Calculated properties

r2SCAN with HSE06 band edges run on high-pressure clinoenstatite (MgSiO3) (C2/c), Co on Mg's site, site 4e at 0 0.1 0.25 finished: ε(1+/2+) − Ev = 0.11 eV
r2SCAN+U run on Sr4Cr3O10 (Cmce) finished: volume per atom = 11.9 Å³ per atom
r2SCAN with spin–orbit coupling run on LiMg14MnO16 (Pmmm) finished: anisotropy constant K = 0.015 MJ/m³, magnetocrystalline anisotropy energy = 0.027 meV per magnetic atom
r2SCAN+rVV10 run on interface between Pb (001) and C-terminated ζ-Fe2N-structured W2C (110) finished: effective work of adhesion min(W_sep, 2γ_metal) = 1.03 J m⁻²
r²SCAN run on ScZrIr (Pnma) finished: EFG tensor eigenvalue Vzz for Ir = 20.4 ×10²¹ V/m², EFG asymmetry parameter η at the Ir site = 0.21, magnitude of the Ir quadrupole coupling constant = 403 MHz, highest pure quadrupole resonance frequency of iridium = 203 MHz
r2SCAN+rVV10 run on R-3m MgB9N (0001) covered by P3221 SiO2 (10-10) finished: work of separation (WoS) = 2.46 J m⁻², interface dipole potential step ΔV = -0.04 eV
r²SCAN run on Rb2PbHgO4 (C2) finished: EFG tensor eigenvalue Vzz for Hg = -51.9 ×10²¹ V/m², EFG asymmetry parameter η at the Hg site = 0.01, magnitude of the Hg quadrupole coupling constant = 486 MHz, highest pure quadrupole resonance frequency of mercury = 243 MHz
r²SCAN run on ScZr3Ti2 (P-62m) (remark: The state that began with all its spins parallel has lost its moments, and lies 25 meV per spin above this order in r2SCAN, which is far less than parallel spins do in the model. So its spins don't follow the model, and none of these values can be relied on) finished: Curie–Weiss θ = -185 K
r²SCAN run on Ba3IrZn2 (Pnma), 193Ir Mössbauer spectrum finished: quadrupole splitting (QS) at the Ir site = 2.34 mm/s, EFG tensor eigenvalue Vzz for Ir = 15.2 ×10²¹ V/m², EFG asymmetry parameter η at the Ir site = 0.08
r2SCAN with spin–orbit coupling run on VSb2 (I4/mcm) finished: orbital contribution to the V magnetic moment with spins oriented along the a axis = -0.002 μ_B
r2SCAN+rVV10 run on ZnSnAs2 (R3m) finished: 298 K rms displacement ⟨u_c²⟩^(1/2) of zinc atoms = 0.124 Å, √⟨u_⊥c²⟩ of Zn at 298 K = 0.117 Å, 298 K rms displacement ⟨u_c²⟩^(1/2) of tin atoms = 0.107 Å, √⟨u_⊥c²⟩ of Sn at 298 K = 0.101 Å, 298 K rms displacement ⟨u_c²⟩^(1/2) of arsenic atoms = 0.103 Å, √⟨u_⊥c²⟩ of As at 298 K = 0.104 Å
r2SCAN+rVV10 with HSE06 band edges run on film of Fm-3m BaO (100) on R-3 BiI3 (0001) (remark: this method missed its lab check) finished: barrier height for electrons going from BiI3 to BaO = 3.15 eV
r²SCAN run on Y3Pt2Zn (P4/mmm) finished: EFG tensor eigenvalue Vzz for Pt = -6.40 ×10²¹ V/m², EFG asymmetry parameter η at the Pt site = 0.00
r2SCAN with HSE06 band edges run on Ga2GeO5 (Cmcm), O_i center, under the most favorable growth conditions for the defect finished: defect formation energy ΔHD,q (q = +3, EF = EV) = -0.41 eV, defect formation energy ΔHD,q (q = +2, EF = EV) = 0.50 eV
r²SCAN run on Sc2Au2Ga (P4/mbm), 197Au Mössbauer spectrum finished: quadrupole splitting (QS) at the Au site = 2.02 mm/s, EFG tensor eigenvalue Vzz for Au = 16.6 ×10²¹ V/m², EFG asymmetry parameter η at the Au site = 0.99
r2SCAN+rVV10 run on interface between Zr (0001) and rock salt-structured HfC (110) finished: interfacial cleavage energy = 4.77 J m⁻², effective work of adhesion min(W_sep, 2γ_metal) = 3.90 J m⁻², equilibrium wetting angle θeq = 0 °
r2SCAN with spin–orbit coupling run on YCoOs (Imma) finished: anisotropy constant K = 1.55 MJ/m³, magnetocrystalline anisotropy energy = 0.49 meV per magnetic atom
r2SCAN+rVV10 run on Ba6Pd2I3Cl (C2/m) finished: N(EF) with SOC = 0.47 per eV per atom
r2SCAN+rVV10 run on Li2C2N8·2H2O (P-1), at 300 K finished: median τph (heat carriers, highest-κ direction) = 9.9 ps
r2SCAN with spin–orbit coupling run on NbO2I (Pnma), electrons (remark: The undoped crystal's own electrons and holes change the coefficient by 10 μV/K or more up to 10¹⁸ per cm³ at 900 K, and the second set's often at heavier doping and lower temperature too. Those values hang on the gap, and on giving electrons and holes the same relaxation time. r2SCAN usually makes a gap too narrow. HSE06 gives these bands a gap of 1.67 eV) finished: peak thermoelectric power factor per relaxation time at room temperature for a thermopower magnitude of 100 μV/K or more = 5.9 ×10¹⁰ W/(m K² s)
r2SCAN+rVV10 with HSE06 band edges run on film of F-43m AlSb (110) on R-3c InF3 (10-14) finished: barrier height for holes going from AlSb to InF3 = 5.85 eV, barrier height for electrons going from InF3 to AlSb = 0.96 eV
r2SCAN with spin–orbit coupling run on MnCu5Al2 (P4/mmm) finished: Mn orbital moment for magnetization along the c axis = 0.012 μ_B, orbital contribution to the Mn magnetic moment with spins oriented along the a axis = 0.008 μ_B
r2SCAN+rVV10 run on BaAu2AsSe4 (I222) finished: magnitude of the Au quadrupole coupling constant = 502 MHz, highest pure quadrupole resonance frequency of gold = 251 MHz
PBE+D3 run on cubic Laves phase MgCu2 finished: bulk modulus B0 = 107 GPa [measured: bulk modulus 88.8 GPa (single crystal, 200 K, adiabatic, from single-crystal elastic constants)]
HSE06 with spin–orbit coupling run on HgCd2O3 (Imm2) finished: 300 K thermoelectric power (TEP) without doping = -399 uV/K, 600 K thermoelectric power (TEP) without doping = -191 uV/K, 900 K thermoelectric power (TEP) without doping = -133 uV/K
r2SCAN with HSE06 band edges run on Ag2MgSnS4 (I-4), Mn_Sn center, under the most favorable growth conditions for the defect (remark: further charges may be stable) finished: defect formation energy ΔHD,q (q = +1, EF = EV) = 0.60 eV, defect formation energy ΔHD,q (q = 0, EF = EV) = 1.10 eV
r2SCAN with spin–orbit coupling run on Ga5As3S3 (Pmm2) finished: undoped electrical conductivity over relaxation time at 600 K = 1.5e-05 ×10¹⁸ per Ω m s
r2SCAN+U run on Ca2CoRuO6 (P-1) finished: occupation n_3d per Co atom = 6.8, cobalt 3d band centre (filled states only, valence band top at zero) = -5.16 eV, occupation n_4d per Ru atom = 5.6, ruthenium 4d band centre (filled states only, valence band top at zero) = -4.33 eV, occupation n_2p per O atom = 5.1, oxygen 2p band centre (filled states only, valence band top at zero) = -2.96 eV
r²SCAN run on CsInP2O7 (P21/c), at T = 300 K finished: 90% thermal conductivity accumulation frequency at 100 nm grain size = 334 1/cm
r2SCAN+rVV10 run on Sr2Pd3AuBi4 (P-4m2), 197Au Mössbauer spectrum finished: quadrupole splitting (QS) at the Au site = -0.14 mm/s, EFG tensor eigenvalue Vzz for Au = -1.31 ×10²¹ V/m², EFG asymmetry parameter η at the Au site = 0.00
r2SCAN with HSE06 band edges run on MgGaF5 (C2221), Si_Ga center, under the most favorable growth conditions for the defect (remark: further charges may be stable) finished: energy of defect formation with the Fermi level at the gap centre = -0.59 eV
HSE06 run on As1.533Bi0.467Te3 (R-3m), random alloy finished: bandgap to the lowest conduction state at the zone-edge wave vector (0.5, 0, 0.5) = 0.98 eV, separation between the VBM and the conduction-band edge close to wave vector (0.13, 0.13, 0) = 1.00 eV, bandgap to the lowest conduction state at the zone-edge wave vector (0, 0.5, 1) = 1.21 eV